{"compound": "Ba(110) on Ti-terminated Ti2AlN(0001)", "method": "r2SCAN+rVV10", "work of interfacial separation per unit area [J/m2]": 2.03, "work of adhesion (limited to the metal's work of cohesion) [J/m2]": 0.80, "contact angle (CA) [°]": 0, "metal–substrate distance [Å]": 3.05}
{"compound": "TiRe contact on ZnO(0001)", "method": "r²SCAN", "interfacial energy [J/m2]": -1.36}
{"compound": "Ir3Y–amorphous ZrO2 interface", "method": "r²SCAN", "remark": "a learned potential made the glass", "separated-electrode WF [eV]": 3.299, "work of separation W_sep without relaxation [J/m2]": 3.227}
{"compound": "LaAlO3/NaTaO3 on NaTaO3(001)", "method": "a dielectric-dependent hybrid with spin–orbit coupling", "VBM of LaAlO3 relative to NaTaO3 [eV]": 0.406, "calculated band gap of LaAlO3 [eV]": 5.395, "calculated band gap of NaTaO3 [eV]": 4.481}
{"compound": "tetragonal Nb3B2(110)/tetragonal AuBr(001) interface", "method": "r2SCAN+rVV10", "minimum interfacial distance [Å]": 2.59, "interface dipole potential [eV]": -1.64}
{"compound": "Al_Si at the NiSi(101)/Si(111) interface", "system": "0.97 × 10¹⁴ atoms per square centimeter", "method": "r²SCAN", "remark": "an idealized interface; this method failed its lab check", "energy change on moving the impurity from bulk silicon to the interface [eV]": -1.48, "segregation energy from bulk NiSi [eV]": -0.30, "ΔSBH for electrons (doped − undoped) [eV]": 0.02}
{"compound": "Ru(0001) on baddeleyite-type HfO2(111)", "method": "r2SCAN+rVV10", "remark": "this method failed a lab check: a work of adhesion's change between two substrates", "work of interfacial separation per unit area [J/m2]": 1.48, "work of adhesion (limited to the metal's work of cohesion) [J/m2]": 1.48, "contact angle (CA) [°]": 123}
{"compound": "hexagonal YGa2(0001)/cubic Rb2Se(111)", "method": "r2SCAN+rVV10 with HSE06 band edges", "remark": "this method failed a lab check: a barrier's change between two metals on one substrate", "n-type barrier height [eV]": 0.09, "p-type barrier height [eV]": 2.54}